Calculated properties

rearranged amorphous Si$_3$N$_4$ with NH$_2$ and NH, then modified by adding 0.9 HF per nm², recoil ejection of SiF from the surface, outward momentum normal to the surface imparted to the entire SiF moiety, attached via 3 Si–N bonds with its Si lying 2.60 Å beneath the topmost atom, 1.16 nm² simulation cell, 0 K by r²SCAN (remark: not checked against measurements; a learned potential made the glass) -> single-point removal energy of neutral SiF with no geometry optimization 12.66 eV
GaN(10-10), with one OH on each top Ga and one H on each top N, recoil ejection of NH from the surface, kick along the outward normal to the group NH as a whole, which has 3 N-Ga bonds to the surface and whose N lies 2.22 Å below the highest atom, 0.99 nm² cell at 0 K, one trajectory after a recoil of 8.318 eV by r²SCAN molecular dynamics -> vertical displacement of NH at 108.05 fs 3.51 Å, vertical displacement of NH at 131.03 fs 4.02 Å, vertical displacement of NH at 149.52 fs 4.50 Å, vertical displacement of NH at 168.84 fs 5.01 Å, vertical displacement of NH at 187.89 fs 5.50 Å
anatase (titanium(IV) oxide), nitrogen on the oxygen site ($\mathrm{N_{O}}$), μ$_{tot}$(q = +6) = 1 μB, μ$_{tot}$(q = +5) = 0 μB, q = +6 in a metastable atomic configuration by HISS (remark: it has rearranged away from the named sites; one charge is never the lowest (negative U); an unsure charge correction) -> configuration-coordinate difference ΔQ between the q = +6 and q = +5 equilibrium geometries 2.37 amu^½ Å, maximum atomic displacement between charge states +6 and +5 0.19 Å
baddeleyite-type hafnium(IV) oxide, scandium on the hafnium site neighboring lanthanum on the hafnium site ($\mathrm{Sc_{Hf}}$–$\mathrm{La_{Hf}}$), charge -1, spin 1/2, about C1 symmetry, nucleus: O with 3 Hf at 2.04 to 2.13 Å, 4.88 Å from the atom with the most spin by PBEsol on HSE06 geometries (remark: this charge is never the stable one) -> ¹⁷O Fermi contact term -2.30 MHz, ¹⁷O anisotropic HFCC A$_{aniso}$ (A∥ = A$_{iso}$ + 2A_aniso) -4.15 MHz, quadrupolar coupling constant χ of oxygen-17 0.52 MHz, ∫(ρ↑ − ρ↓) dV over the atom's Voronoi cell 0.025 electrons
bare (111)-oriented copper surface, Ge atom (bonded to 4 N) of intact adsorbed Ge(NMe2)4, areal coverage of 1.14 per square nanometer by r²SCAN on r²SCAN+rVV10 geometries -> Bader effective charge of germanium in the ground state 2.08 e
Ta (Im-3m), Fe migration by the vacancy mechanism, on Ta's site, paired with a vacancy of Ta by PBEsol on r²SCAN geometries (remark: not checked against measurements) -> 3D migration barrier 1.64 eV, E$_{saddle}$,max (solute hops) − E$_{min}$ (solute–vacancy pair) 1.64 eV, vacancy–solute binding energy, positive for attraction 0.37 eV
bare CoSi2(111), ending in a Si-Co-Si trilayer, ordered monolayer of the carboxylic acid C5H10O2 (R-COOH → RCOO* + ½ H2, R = butyl) by rev-vdW-DF2 (remark: not checked against measurements; a small difference, which magnifies errors; at one density or more, includes a rearrangement of the surface) -> differential reaction energy per molecule from 4.10 to 5.47 molecules/nm² (negative = favorable) 0.6 eV
V_S–H pair near the amorphous Al$_2$O$_3$/1L MoS$_2$ heterointerface, 1.5 Å inside the MoS$_2$ monolayer, measured from interface 1 by HSE06+D3(BJ) (remark: one site in one model; this method missed its lab check) -> Fermi contact coupling of 95Mo at the atom carrying the most spin, charge state -2 58.8 MHz
protonolysis reaction PtF$_6$ + HN(CH$_3$)$_2$ → Pt(N(CH$_3$)$_2$)F$_5$ + HF in the gas phase by transition-state theory with Eckart tunneling on PBE0-D3(BJ)//ωB97X-D3(BJ) (remark: the same calculation in ωB97M-V missed its lab check on rates; in ωB97M-V at 300 °C it's limited by collisions, so only an upper bound; needs a change of spin, so may be far slower; overstated, as the saddle lies below the reactants; strong spin-orbit coupling is left out) -> log10 k$_{HPL}$ (triplet pathway, T = 100 °C, k in cm³/molecule/s) -9.5, log10 k$_{HPL}$ (triplet pathway, T = 200 °C, k in cm³/molecule/s) -9.4, log10 k$_{HPL}$ (triplet pathway, T = 300 °C, k in cm³/molecule/s) -9.4, log10 k$_{HPL}$ (triplet pathway, T = 400 °C, k in cm³/molecule/s) -9.3
zinc on the aluminum site near the interface of a-Al$_2$O$_3$ on a-InGaZnO$_4$, 0.9 Å from interface 1 in a-Al$_2$O$_3$, coordinated by 4 O by HISS (remark: one site in one model; includes a wider rearrangement of the stack; involves a charge at which the stack's own anions bond to each other; not converged with the cell's size; the same calculation in HSE06 missed its lab check) -> thermodynamic transition level ε(+1/-1) relative to the valence band maximum of amorphous InGaZnO$_4$ 1.59 eV
gaseous MoMeCl4, name: tetrachloro(methyl)molybdenum by binary-encounter-Bethe (BEB) theory on G0W0 levels//ωB97X-D3(BJ) (remark: not checked against measurements) -> Maxwellian EII rate coefficient at kT_e = 2 eV 4.7e-16 m³/s, Maxwellian EII rate coefficient at kT_e = 3 eV 4.3e-15 m³/s, Maxwellian EII rate coefficient at kT_e = 5 eV 3e-14 m³/s, Maxwellian EII rate coefficient at kT_e = 10 eV 1.6e-13 m³/s
a-GaZnO (Ga:Zn = 5:1), Zn atom (bonded to 5 O; to 4 O without the defect; 2.58 Å from the defect) at an O vacancy holding two H (charge +2; as one H on metal and a hydroxyl; the missing O was bonded to 3 Ga; nearest metals Ga at 1.8 Å, Ga at 1.8 Å, Ga at 2.5 Å, Ga at 3.3 Å and Ga at 3.4 Å) by r²SCAN (remark: such values missed their lab check; a learned potential made the glass) -> C_Q (e²qQ/h) of ⁶⁷Zn -28.0 MHz, EFG tensor asymmetry 0.16